First-principles data

Calculations on a Zn atom (neighbours O at 1.93, 1.99, 2.05 and 2.08 Å; H at 1.74 Å; nearest metal Zn at 3.09 Å; 1.74 Å from the defect) at an O vacancy holding two H (charge +1; as two H on metals; the missing O was bonded to 2 In, 1 Ga and 1 Zn; nearest metals In at 2.1 Å, Zn at 2.2 Å, Ga at 2.3 Å, In at 2.7 Å and Zn at 3.1 Å) in InGaZnO₄ in the amorphous state with DFT-r2SCAN (remark: a learned potential made the glass; the structure isn't a minimum in HSE06; the isotropic part lacks core polarization; this form is never the stable one in HSE06) yield a contact hyperfine coupling to the Zn-67 nucleus of -51.0 MHz, a ⁶⁷Zn HFC tensor principal value of least magnitude of -30.9 MHz, a ⁶⁷Zn hyperfine coupling A_yy (intermediate-magnitude principal value) of -54.9 MHz and a largest-magnitude principal component of the zinc-67 hyperfine interaction of -67.3 MHz.

With LAK on r2SCAN geometries, we obtain for a Zn atom (neighbours O at 2.00, 2.00, 2.03 and 2.05 Å; H at 1.76 Å; nearest metal Zn at 2.99 Å; 1.76 Å from the defect) at interstitial H (charge 0; as H on metal; nearest metals Zn at 1.8 Å, Zn at 1.9 Å, Zn at 2.9 Å, Zn at 2.9 Å and Ga at 3.2 Å) in In-Ga-Zn oxide (amorphous, 1:1:4 metal atomic ratio) (remark: a learned potential made the glass; the isotropic part lacks core polarization; this form is never the stable one in HSE06) a contact hyperfine coupling to the Zn-67 nucleus of -49.4 MHz, a ⁶⁷Zn HFC tensor principal value of least magnitude of -35.0 MHz, a ⁶⁷Zn hyperfine coupling A_yy (intermediate-magnitude principal value) of -48.7 MHz and a largest-magnitude principal component of the zinc-67 hyperfine interaction of -64.4 MHz.

With LAK on r2SCAN geometries, we obtain for a Zn atom (neighbours O at 1.94, 2.01, 2.05 and 2.11 Å; H at 1.73 Å; nearest metal Zn at 2.84 Å; 1.73 Å from the defect) at interstitial H (charge 0; as H on metal; nearest metals Zn at 1.7 Å, Zn at 1.8 Å, Zn at 3.0 Å, Zn at 3.2 Å and Zn at 3.3 Å) in amorphous Ga-Zn-O with Ga:Zn = 1:5 (remark: a learned potential made the glass; the isotropic part lacks core polarization; this form is never the stable one in HSE06) a contact hyperfine coupling to the Zn-67 nucleus of -25.4 MHz, a ⁶⁷Zn HFC tensor principal value of least magnitude of -10.4 MHz, a ⁶⁷Zn hyperfine coupling A_yy (intermediate-magnitude principal value) of -21.5 MHz and a largest-magnitude principal component of the zinc-67 hyperfine interaction of -44.2 MHz.

With HSE06 on r2SCAN geometries, we obtain for a Zn atom (neighbours O at 1.85, 1.90 and 2.00 Å; H at 1.81 Å; nearest metal Zn at 2.83 Å; 1.81 Å from the defect) at interstitial H (charge 0; as H on metal; nearest metals Zn at 1.8 Å, Zn at 1.8 Å, Zn at 2.1 Å, Zn at 2.4 Å and Ga at 3.0 Å) in In-Ga-Zn oxide (amorphous, 1:3:6 metal atomic ratio) (remark: a learned potential made the glass; the structure isn't a minimum in HSE06; the isotropic part lacks core polarization; this form is never the stable one in HSE06) a contact hyperfine coupling to the Zn-67 nucleus of -34.3 MHz, a ⁶⁷Zn HFC tensor principal value of least magnitude of -21.5 MHz, a ⁶⁷Zn hyperfine coupling A_yy (intermediate-magnitude principal value) of -35.4 MHz and a largest-magnitude principal component of the zinc-67 hyperfine interaction of -46.2 MHz.

With HSE06 on r2SCAN geometries, we obtain for a Zn atom (neighbours O at 1.97, 1.99, 1.99 and 2.04 Å; nearest metal Ga at 2.77 Å; 5.29 Å from the defect) at an O vacancy (charge +1; the missing O was bonded to 2 Ga and 1 Zn; nearest metals Ga at 1.5 Å, Ga at 2.0 Å, Zn at 2.1 Å, Ga at 3.3 Å and Ga at 3.4 Å) in amorphous Ga-Zn-O with Ga:Zn = 1:1 (remark: not checked against measurements; a learned potential made the glass; the isotropic part lacks core polarization; this form is never the stable one in HSE06) a contact hyperfine coupling to the Zn-67 nucleus of 10.1 MHz, a ⁶⁷Zn HFC tensor principal value of least magnitude of 9.7 MHz, a ⁶⁷Zn hyperfine coupling A_yy (intermediate-magnitude principal value) of 9.7 MHz and a largest-magnitude principal component of the zinc-67 hyperfine interaction of 11.1 MHz.

Calculations on a Zn atom (neighbours O at 1.95, 1.95, 1.97 and 2.02 Å; nearest metal Zn at 2.77 Å; 4.14 Å from the defect) at an O vacancy (charge +1; the missing O was bonded to 1 Ga and 2 Zn; nearest metals Ga at 1.7 Å, Zn at 1.9 Å, Zn at 2.3 Å, Ga at 3.0 Å and Ga at 3.5 Å) in amorphous Ga-Zn-O with Ga:Zn = 1:2 with HSE06 on r2SCAN geometries (remark: not checked against measurements; a learned potential made the glass; the isotropic part lacks core polarization; this form is never the stable one in HSE06) yield a contact hyperfine coupling to the Zn-67 nucleus of 3.3 MHz, a ⁶⁷Zn HFC tensor principal value of least magnitude of 2.8 MHz, a ⁶⁷Zn hyperfine coupling A_yy (intermediate-magnitude principal value) of 3.4 MHz and a largest-magnitude principal component of the zinc-67 hyperfine interaction of 3.6 MHz.

With LAK on r2SCAN geometries, we obtain for a Zn atom (neighbours O at 1.90, 1.96 and 1.99 Å; nearest metal Zn at 2.79 Å; 1.69 Å from the defect) at an O vacancy (charge +1; the missing O was bonded to 1 In and 3 Zn; nearest metals Zn at 1.7 Å, In at 1.8 Å, Zn at 2.2 Å, Zn at 2.7 Å and In at 3.2 Å) in amorphous In-Zn-O with In:Zn = 1:2 (remark: not checked against measurements; a learned potential made the glass; it may ionize in a larger cell; the isotropic part lacks core polarization; this form is never the stable one in HSE06) a contact hyperfine coupling to the Zn-67 nucleus of 207 MHz, a ⁶⁷Zn HFC tensor principal value of least magnitude of 196 MHz, a ⁶⁷Zn hyperfine coupling A_yy (intermediate-magnitude principal value) of 199 MHz and a largest-magnitude principal component of the zinc-67 hyperfine interaction of 225 MHz.

Calculations on a Zn atom (neighbours O at 1.91, 1.98, 2.17 and 2.20 Å; nearest metal In at 2.79 Å; 2.19 Å from the defect) at an O vacancy (charge +1; the missing O was bonded to 1 In and 2 Zn; nearest metals Zn at 1.7 Å, Zn at 2.2 Å, In at 2.2 Å, Zn at 2.8 Å and In at 3.2 Å) in amorphous In-Ga-Zn oxide (In:Ga:Zn = 1:1:2) with LAK on r2SCAN geometries (remark: not checked against measurements; a learned potential made the glass; it may ionize in a larger cell; the isotropic part lacks core polarization; this form is never the stable one in HSE06) yield a contact hyperfine coupling to the Zn-67 nucleus of 19.8 MHz, a ⁶⁷Zn HFC tensor principal value of least magnitude of 14.3 MHz, a ⁶⁷Zn hyperfine coupling A_yy (intermediate-magnitude principal value) of 18.8 MHz and a largest-magnitude principal component of the zinc-67 hyperfine interaction of 26.2 MHz.

With HSE06 on r2SCAN geometries, we obtain for a Zn atom (neighbours O at 1.93, 1.93, 1.98 and 2.01 Å; nearest metal Zn at 2.84 Å; 4.86 Å from the defect) at an O vacancy (charge +1; the missing O was bonded to 1 In and 2 Zn; nearest metals In at 1.4 Å, Zn at 2.5 Å, Zn at 2.8 Å, In at 3.0 Å and Zn at 3.2 Å) in amorphous In-Ga-Zn oxide (In:Ga:Zn = 2:1:3) (remark: not checked against measurements; a learned potential made the glass; the isotropic part lacks core polarization; this form is never the stable one in HSE06) a contact hyperfine coupling to the Zn-67 nucleus of 17.8 MHz, a ⁶⁷Zn HFC tensor principal value of least magnitude of 16.4 MHz, a ⁶⁷Zn hyperfine coupling A_yy (intermediate-magnitude principal value) of 16.5 MHz and a largest-magnitude principal component of the zinc-67 hyperfine interaction of 20.4 MHz.